First-principles data

HCOOH* dissociation to HCOO* + H* on CH3C/Rh(111) with 4.0 CH3C species/nm², slab area 1.01 × 10⁻¹⁴ cm² per cell; rev-vdW-DF2 (remark: this method missed its lab check on clean surfaces' barriers); reaction barrier measured from the adsorbed reactant 0.24 eV; reverse Ea relative to isolated adsorbed products 0.89 eV; transition-state destabilization relative to the clean surface, both energies referenced to the gas (positive = less stable) -0.16 eV
the gas-phase dissociative ionization e⁻ + OEt → C2H5 + O⁺ + 2 e⁻, parent molecule: ethoxyl radical; B2GP-PLYP-D3(BJ)//ωB97X-D3(BJ) (remark: not checked against measurements; a structure keeps a stray imaginary mode); thermochemical threshold at 0 K 17.48 eV
layered hexagonal GaN doped with 8.33 cat% La, held flat, pinned to the wurtzite polymorph's (0001) surface mesh, biaxial in-plane strain of -2%, cation disorder from a single Ga44La4N48 SQS; HSE06 on r2SCAN+rVV10 geometries (remark: not checked against measurements); valence band offset (this phase's VBM minus the wurtzite film's, aligned on the anions) 0.14 eV; conduction band minimum relative to that of the wurtzite film, aligned at the anions -0.47 eV
fcc Ir (space group Fm-3m); r2SCAN + SOC + Boltzmann transport; intrinsic (phonon-limited) resistivity ρ at 295 K 5.33 micro-ohm cm; intrinsic (phonon-limited) resistivity ρ at 373 K 6.86 micro-ohm cm; intrinsic (phonon-limited) resistivity ρ at 673 K 12.7 micro-ohm cm
Pt (platinum) (space group Fm-3m), free-standing (100) slab, 0.78 nm thick,, 4 monolayers, 300 K, transport along [011]; RPBE on rescaled PBEsol geometries (remark: not checked against measurements); ballistic Landauer conductance per width 15.6 G₀/nm; ballistic conductance per unit cross-sectional area 1.51 ×10¹⁵ S/m²; ballistic conductance per unit area normalised by its bulk value 0.752; electrical conductivity normalized to the bulk value for the same constant relaxation time 0.530
the reaction RuCp(CO)2* → Ru(CO)2* + (Cp)* on Ru(0001); r2SCAN+rVV10//rev-vdW-DF2 (remark: the same calculation in rev-vdW-DF2 missed its lab check; a much lower path may exist; DFT didn't follow the whole path); reaction barrier measured from the adsorbed reactant 1.34 eV
InGaZnO4 with an amorphous structure, Zn atom (bonded to 5 O; 3.31 Å from the defect) at an O vacancy holding one H (charge +1; as H on metal; the missing O was bonded to 2 Ga and 1 Zn; nearest metals Ga at 1.9 Å, Zn at 2.4 Å, Ga at 2.9 Å, Ga at 3.0 Å and In at 3.5 Å); HSE06 on r2SCAN geometries (remark: such values missed their lab check; a learned potential made the glass; the sign means little, as η is near 1); C_Q (e²qQ/h) of ⁶⁷Zn -10.1 MHz
amorphous GeO2, reaction Ge-O + H2 → Ge-H + H-O of one molecule with one Ge-O bond, at one 1.75 Å bond picked as typical, with the attacked Ge bonded to 4 O, and the leaving O to 2 Ge at an angle of 132° to the bond, in the product; r2SCAN+rVV10 (remark: a learned potential made the glass; reducing the cations instead may be far more favourable); Ge(attacked)–O(leaving) distance 2.33 Å; distance from the molecule-derived attacking H to the attacked Ge site 1.52 Å; H(attacking)–H(transferred) distance 2.22 Å; distance between the leaving-group oxygen and the transferring hydrogen 0.99 Å